Computed values

vdW-DF-C09 gives BaAg2Ga [R-3m] a volume of 25.3 Å³/atom.

DFT (LDA) predicts that KUCuSe3 [Cmcm, no. 63] has a density of states within about 0.4 eV of the Fermi level of 1.080 states/eV per atom, a spin polarisation near the Fermi level of 96.92 % and a largest spin moment on one atom of 1.831 μB.